Crystal, System, Method, Remark, "Hf 4f7/2 core ionization energy (relative to the vacuum level of the surface with no adsorbate, calibrated using one experimental peak) [eV]"
hydroxylated m-HfO2(-111) with terminal and bridging OH coverages of 2.3 and 2.3 nm⁻², "surface Hf atom (bonded to 6 O, and to Cl of the adsorbate; 1.9 Å below the adsorbate-free surface's top heavy atom) beside intact adsorbed HCl, coverage 0.76 × 10¹⁴ cm⁻²", HSE06 ΔSCF on r²SCAN+rVV10 geometries, "its lab check passed, but had no case like this; its calibration, in a metal, may not carry over; at best metastable, as a reacted form is lower; less sure for a transition metal in a compound", 21.55
amorphous SiO2 with 4.1 Si-CH3 per nm², "Hf atom (in a molecule with no bond to the surface; bonded to O and 11 C) of intact adsorbed Hf(MeCp)2Me(OMe), coverage 0.69 per nm²", r²SCAN ΔSCF on r²SCAN+rVV10 geometries, "its lab check passed, but had no case like this; one small patch, and a learned potential made the glass; its calibration, in a metal, may not carry over; less sure for a transition metal in a compound", 20.08
amorphous Al2O3 with 7.2 OH groups/nm², "Hf atom (bonded to 4 F, and to 3 O of the surface) of intact adsorbed HfF4, coverage 0.90 × 10¹⁴ cm⁻²", PBEsol ΔSCF on r²SCAN+rVV10 geometries, "its lab check passed, but had no case like this; one small patch, and a learned potential made the glass; the surface is metastable, as it has a lower form; its calibration, in a metal, may not carry over; a bond of the surface opens; less sure for a transition metal in a compound", 21.65
"Si(100)-(2×1), with one Cl on each dimer atom", "Hf atom (in Br3Hf; bonded to 3 Br, and to Cl of the surface) of reacted HfBr4 (split into Br3ClHf (with Cl from the slab, with no bond to the surface) and Br (on Si)), coverage 0.85 per nm²", PBEsol ΔSCF on r²SCAN+rVV10 geometries, "its lab check passed, but had no case like this; its calibration, in a metal, may not carry over; other products may be lower; less sure for a transition metal in a compound", 22.49
"fluorinated wurtzite ZnO(10-10), with 11.9 F per nm²", "Hf atom (in Cl3Hf; bonded to 3 Cl, and to 2 F and O of the surface) of reacted HfCl4 (split into Cl3Hf (on F, O and Zn) and Cl (on Zn)), coverage 0.75 × 10¹⁴ cm⁻²", PBEsol ΔSCF on r²SCAN+rVV10 geometries, "its lab check passed, but had no case like this; the surface is metastable, as it has a lower form; its calibration, in a metal, may not carry over; other products may be lower; less sure, as electrons probably drifted into a level that the hole pulls down; less sure for a transition metal in a compound", 23.58
adsorbate-free β-Si3N4(0001), "Hf atom (bonded to 9 N of the surface) of the adsorbed product of the step HfCl3* → HfCl2* + Cl* (earlier: HfCl4 dissociates at its bond to Cl), coverage 0.67 × 10¹⁴ cm⁻²", HSE06 ΔSCF on r²SCAN+rVV10 geometries, "its lab check passed, but had no case like this; the surface is metastable, as it has a lower form; its calibration, in a metal, may not carry over; the product may have lower forms; less sure, as electrons probably drifted into a level that the hole pulls down; less sure for a transition metal in a compound", 22.21